Simulation summary

With r²SCAN+rVV10, we obtain for Rb4In2S5 [P-1, triclinic] a mass density of 3.55 g cm⁻³, an E_hull (compound itself excluded from the hull) of 1 meV atom⁻¹ and an E_coh of 3.42 eV atom⁻¹. Calculations on AgGa3As2Se2 [P-4m2, tetragonal] with r²SCAN yield a κ_ph,a (300 K, r2SCAN BTE) of 3.05 W/mK, a BTE-calculated b-direction phonon thermal conductivity κ_ph at 300 K in r2SCAN of 3.05 W/mK, a lattice thermal conductivity along the c axis at 300 K (BTE, r2SCAN) of 0.98 W/mK, a MFP below which phonons contribute 50% of κ_lat at 300 K (r²SCAN, BTE) of 13.2 nm, a κ_L (avg., isotopically pure, 300 K, r2SCAN-BTE) of 2.39 W/mK and a relative weight of four-phonon processes in the scattering of heat-conducting phonons at 300 K (r2SCAN Boltzmann transport) of 22.3 %. With Boltzmann equation in r²SCAN+rVV10, we obtain for ordered In0.875Al0.125P [F-43m, cubic] a highest-to-lowest directional ratio of lattice thermal conductivity κ_l at 300 K obtained by solving the BTE with r2SCAN force constants of 1.00, a smallest eigenvalue of the κ_L tensor at 300 K (r2SCAN-BTE) of 35.25 W/mK, a mean fractional phonon linewidth at T = 300 K from r²SCAN Boltzmann transport calculations of 0.40 % and a Tr(κ_L)/3 at 300 K from DFT (r2SCAN) and the Boltzmann transport equation of 35.25 W/mK. With Ziman's formula (on r²SCAN's electron-phonon coupling, with PBEsol's spin-orbit correction), we obtain for D024 HfPd3 [P63/mmc] a d ln ρ_e-ph/dT at T = 300 K (r2SCAN, SOC-corrected where applicable) of 0.356 % per K. With r²SCAN, we obtain for a (001)-oriented surface of Ti5GeSi2 [Cmcm, orthorhombic] a surface energy γ of 2.05 J/m2. With r²SCAN, we obtain for CuHgInTe3 [C2221, orthorhombic] (remark: without spin-orbit coupling) a calculated band gap E_g of 0.10 eV. With r²SCAN, we obtain for Bi2Ge3O9 [P63/m, hexagonal] a maximum directional lattice thermal conductivity at 300 K from the Boltzmann transport equation with r2SCAN of 0.99 W/mK. Calculations on LaY2Ni [Pnma, orthorhombic] with r²SCAN yield a max. atomic moment of 0.09 Bohr magnetons, a volume magnetization μ_0M of 0.10 T, an absolute spin polarisation at the Fermi level of 44 % and an energy gain of the FM state over the most stable alternative spin configuration of 12 meV per magnetic atom.